DFT results

restructured, hydroxylated h-La$_2$O$_3$(0001) surface bearing OH, after uptake of 5.0 HF molecules per nm², surface unit cell of 1.20 nm² by r2SCAN+rVV10 (remark: a rebuilt layer, which a real surface needn't reach; from a provisional projection) => mean F-La ICOHP (added F bonded to 3 La, with at least one of those over 0.6 Å above it) -2.27 eV, mean F-La bond order ICOBI (added F bonded to 3 La, with at least one of those over 0.6 Å above it) 0.25